fct iron platinum by r2SCAN → lowest optical phonon at the zone centre (negative if imaginary) 161.4 cm⁻¹
sodium copper sulfide (NaCuS) (space group P4/nmm, #129) by PBEsol+D3(BJ) → calculated smallest direct gap 0.558 eV
zircon-type LuVO4 (space group I41/amd), +2% uniaxial strain along [110] by r²SCAN+D3(BJ) → mean electronic relative permittivity 4.137, long-wavelength refractive index (mean over directions) 2.034
pentacopper silicide (space group P-62m, #189), -2% axial strain in the [11-20] direction by HSE06 → calculated band gap 0.00 eV